Q: What does GGA-PBEsol give for the In<sub>i</sub><sup>0</sup> defect in YRuIn<sub>3</sub> (Pm-3m, no. 221) (30-atom supercell, referenced to the pure elements)?
A: The defect formation enthalpy ΔH<sub>f</sub> is 2.6 eV.

Task: estimate the r2SCAN+rVV10 result for a neutral Al-on-Ni antisite (site 1 of 2) in Co2PtNi2Al5 (P4mm) (40-atom cell, from the pure elements) (remark: doubtful: it includes the strain energy of another functional's geometry).
Answer: defect formation enthalpy ΔH<sub>f</sub> 2.0 eV

Q: What does GGA-PBEsol give for a neutral As-on-Ga antisite in RaGaAs (P3m1) (27-atom cell, from the pure elements) (remark: doubtful)?
A: The defect formation enthalpy ΔH<sub>f</sub> is 0.1 eV.

Task: estimate the r2SCAN+rVV10 result for the v<sub>In</sub><sup>0</sup> defect in InAlI<sub>4</sub> (P2<sub>1</sub>/m, no. 11) (24-atom supercell, referenced to the pure elements).
Answer: defect formation enthalpy ΔH<sub>f</sub> 1.3 eV

Task: estimate the optB88-vdW result for the v<sub>Pd</sub><sup>0</sup> defect (5-fold site) in CaPd<sub>2</sub>GeSi (P4/nmm, no. 129) (30-atom supercell, referenced to the pure elements) (remark: doubtful: it includes the strain energy of another functional's geometry).
Answer: defect formation enthalpy ΔH<sub>f</sub> 1.2 eV

Q: What does r²SCAN give for the Zn<sub>Ni</sub><sup>0</sup> defect (site 3 of 5) in NbNi<sub>14</sub>Zn (P4/mmm, no. 123) (32-atom supercell, referenced to the pure elements)?
A: The defect formation enthalpy ΔH<sub>f</sub> is -0.4 eV.

Task: estimate the mBEEF result for the v<sub>O</sub><sup>0</sup> defect in Sc<sub>6</sub>Ga<sub>2</sub>O (Fm-3m, no. 225) (36-atom supercell, referenced to the pure elements) (remark: doubtful: it includes the strain energy of another functional's geometry).
Answer: defect formation enthalpy ΔH<sub>f</sub> 6.3 eV

Q: What does HSE give for a neutral Nb-on-Ti antisite in TiNbMoGa (P4mm) (32-atom cell, from the pure elements) (remark: doubtful: it includes the strain energy of another functional's geometry)?
A: The defect formation enthalpy ΔH<sub>f</sub> is 0.4 eV.

Task: estimate the GGA-PBEsol result for the Pd<sub>Ge</sub><sup>0</sup> defect (site 2 of 3) in Y<sub>2</sub>Pd<sub>3</sub>RhGe<sub>4</sub> (P-4m2, no. 115) (40-atom supercell, referenced to the pure elements).
Answer: defect formation enthalpy ΔH<sub>f</sub> 0.0 eV

Q: What does OFR2 give for the Bi<sub>i</sub><sup>0</sup> defect in Ge<sub>2</sub>BiGaTe<sub>5</sub> (R3m, no. 160) (36-atom supercell, referenced to the pure elements) (remark: doubtful: it includes the strain energy of another functional's geometry)?
A: The defect formation enthalpy ΔH<sub>f</sub> is 0.1 eV.

Q: What does r²SCAN give for the v<sub>Cl</sub><sup>0</sup> defect in Li<sub>3</sub>ClI<sub>2</sub> (Imm2, no. 44) (30-atom supercell, referenced to the pure elements)?
A: The defect formation enthalpy ΔH<sub>f</sub> is 5.0 eV.

Task: estimate the r²SCAN result for a neutral Sn-on-Zr antisite in SnZr2MoS8 (C2/m) (24-atom cell, from the pure elements).
Answer: defect formation enthalpy ΔH<sub>f</sub> 4.0 eV